First-principles data

HSE06 predicts that RuBeSi [Fdd2] has a calculated least direct gap of 2.01 eV and a calculated band gap with spin-orbit coupling of 1.30 eV. r²SCAN+rVV10 gives As2PtSr4 [I-42d] (temperature: 300) a lattice thermal conductivity in its best direction at 300 K by the Boltzmann equation in r2SCAN of 1.35 W/(m K), a mean lattice thermal conductivity with one isotope of each element at 300 K by the Boltzmann equation in r2SCAN of 1.20 W/(m K), a share of the heat-carrying phonons' scattering that is by four-phonon collisions at 300 K by the Boltzmann equation in r2SCAN of 9.0 %, a free path beyond which half of the heat is carried at 300 K by the Boltzmann equation in r2SCAN of 10.2 nm, a lattice thermal conductivity along a at 300 K by the Boltzmann equation in r2SCAN of 1.12 W/(m K) and a lattice thermal conductivity along b at 300 K by the Boltzmann equation in r2SCAN of 1.12 W/(m K). r2SCAN predicts that the (110) surface of TiRhBi [F-43m] has an ionization energy of 4.22 eV. r2SCAN predicts that Co2Fe3Ir3 [P4/mmm] has a net magnetic moment of 1.64 μB/atom. HSE06+D3 predicts that SF4 [P-421m] has a formation energy of -1.70 eV/atom. r2SCAN predicts that MgSnVO3F3 [Pmn21] (remark: the magnetic order is undecided) has a largest atomic moment of 1.49 μB, a magnetisation of 0.23 T and a lead of parallel spins over the best other order of 0.0 meV per magnetic atom. r2SCAN predicts that KNbO2 [P63/mmc] has a calculated Kane energy of the transition across the least direct gap of 3.01 eV. r2SCAN predicts that BaLaPd2O4 [P4/mmm] has a bulk modulus of 125 GPa. r2SCAN gives a (11-2)-oriented surface of BaCa2Ge2N6Sr2 [C2/m] an ionization energy of 2.65 eV. r2SCAN predicts that N7Ti8 [P4/mmm] (remark: the magnetic order is undecided) has a net magnetic moment of 0.02 μB/atom. r²SCAN+U+rVV10 predicts that Cl11PW4 [C2/m] has a volume of 24.9 Å³/atom. r2SCAN predicts that B6Co21Ge2 [Fm-3m] has a shear modulus of 89 GPa and a Young's modulus of 237 GPa. phonons alone in r²SCAN, at 300 K predicts that Mg2N [R-3m] (spin-orbit: if heavy) has a phonon-limited resistivity at 300 K in r2SCAN, with any correction for spin-orbit coupling of 24.07 μΩ cm and a mean free path of electrons at 300 K in r2SCAN, with any correction for spin-orbit coupling of 8.9 nm. r2SCAN gives a (012)-oriented surface of MoN2Zr [Pnma] a surface energy of 2.17 J/m2. r2SCAN gives a (021)-oriented surface of Ag3Li4Se [Cmcm] a surface energy of 0.62 J/m2. r2SCAN predicts that Ni3Sb4Zr3 [I-43d] has a bulk modulus of 128 GPa. r²SCAN+rVV10 gives BaO7P2Pd [C2/m] a shear modulus of 20 GPa and a Young's modulus of 53 GPa. r²SCAN+U gives Fe2O6W [P42/mnm] a density of 6.73 g/cm³ and an energy above competing phases of 13 meV/atom. r2SCAN gives AgZn3 [P-4m2] a density of 8.50 g/cm³, an energy above competing phases of 20 meV/atom, a cohesive energy of 1.84 eV/atom and a states at Fermi level of 0.12 per eV per atom. Experimentally, CdSnP2 (I-42d) has a band gap of 1.16 eV (300 K, reflectance spectra). Experimentally, CdSnP2 (chalcopyrite, I-42d) has a band gap of 1.15 eV and a density of 4.86 g/cm³ (from lattice constants). HSE06 gives CdSnP2 [P-4m2] a calculated least direct gap of 0.71 eV, a calculated band gap with spin-orbit coupling of 0.69 eV, a density of 4.79 g/cm³ and an energy above competing phases of 25 meV/atom. HSE06, with r²SCAN's spin-orbit correction gives Al4Bi2InSb3 [I-4m2] a calculated band gap in the photodiode of 0.74 eV. r2SCAN predicts that SiZn4 [R-3m] (spin-unpolarized) has a density of 6.61 g/cm³, a cohesive energy of 1.96 eV/atom and a states at Fermi level of 0.227 per eV per atom. r2SCAN predicts that As6Ba3Fe4Li2 [C2/m] has a shear modulus of 32 GPa and a Young's modulus of 79 GPa. r²SCANh gives Li2Zn4W4SiO16F6 [C2/m] a static dielectric constant of 12.9.